Calculated properties

formula, space group, system, theory, result
ZrFeSi, "Pnma, no. 62", -, r2SCAN, density 6.29 g/cm³; energy above competing phases -41 meV/atom; cohesive energy 5.71 eV/atom; states at Fermi level 0.25 per eV per atom
Ca5SnSb2, "Pnma, no. 62", ISPIN = 1, r2SCAN+rVV10, density 3.67 g/cm³; cohesive energy 3.55 eV/atom
CrRuF7, "P21/m, no. 11", -, r2SCAN+U, density 4.01 g/cm³; energy above competing phases 72 meV/atom
Lu2O2(CN2), "P-3m1, no. 164", -, r2SCAN, density 7.59 g/cm³; energy above competing phases -45 meV/atom
K4PbO3, "P21, no. 4", -, r2SCAN, density 3.98 g/cm³; energy above competing phases 55 meV/atom; cohesive energy 3.15 eV/atom
Ag2Fe4S7, "C2, no. 5", -, r2SCAN, density 4.01 g/cm³; energy above competing phases 29 meV/atom; cohesive energy 3.92 eV/atom
NaB2F7, C2, no spin, PBE, density 2.03 g/cm³; cohesive energy 5.07 eV/atom
Ba2RhTaSe6, "P-3m1, no. 164", -, r2SCAN+rVV10, density 6.64 g/cm³; energy above competing phases 18 meV/atom; cohesive energy 4.90 eV/atom
Mn3Al, "I4/mmm, no. 139", -, r2SCAN, density 5.94 g/cm³; cohesive energy 3.51 eV/atom; states at Fermi level 0.544 per eV per atom
Fe2UO6, "P-31m, no. 162", -, r2SCAN, density 7.19 g/cm³; energy above competing phases 42 meV/atom; cohesive energy 5.87 eV/atom
LiSrTaO4, P4/nmm, -, r2SCAN, density 6.34 g/cm³; energy above competing phases 38 meV/atom; cohesive energy 6.29 eV/atom
RbCr3O8, P-3m1, -, r2SCAN, density 3.22 g/cm³; energy above competing phases 12 meV/atom; cohesive energy 4.88 eV/atom